Simulation summary

## MnFe2Ni9 (space group P4/mmm), +1.6% biaxial strain parallel to (001)
PBEsol results
out-of-plane strain ε_⊥ for the (001) orientation: -1.843 %

## NaFe2F6 (space group P42/mnm)
PBE+U results
magnetic moment: 0.00 μ_B/atom

## La2Pd2ZnSn (space group Pc), +1.2% biaxial strain parallel to (100)
r2SCAN results
V/N: 24.1 Å3/atom

## artroeite (H2PbAlO2F3)
PBEsol results
computed bandgap: 4.39 eV

## Na12In2CuAgO8 (space group Amm2)
PBEsol results
density of electronic states g(E) within roughly 0.4 eV on either side of the Fermi level: 0.147 states/eV per atom

## SrPd2AsGe (space group I4mm)
PBEsol results
V/N: 19.4 Å3/atom

## Ba3HfTi2O9 (space group Pmm2), uniaxial [010] strain of -1.6%
r2SCAN results
longest O bond length in the first coordination shell: 2.092 Å
mean transverse normal strain: 0.499 %

## In4NP2As (space group Amm2), under an applied pressure of 8 GPa
PBE results
V/N: 22.2 Å3/atom

## TiSi2C3 (space group P3m1)
PBE results
remark: doubtful
direction-averaged hole mass m_h (harmonic mean): 0.792 m0

## R8 Sn (space group R-3)
r2SCAN+SOC results
density of electronic states g(E) within roughly 0.2 eV on either side of the Fermi level: 0.155 states/eV per atom

## LuYAl2O6 (space group P4/mmm), on the lattice of LaYAl2O6
PBEsol results
average distance from each atom to its closest neighbor: 2.019 Å
mean bond length between the Lu site and its 12 nearest neighbours: 2.635 Å

## ZnGe2HfO5 (space group P3m1)
rVV10 results
remark: doubtful: the gap is so narrow that the bands may be inverted
CBM effective mass: 0.60 m0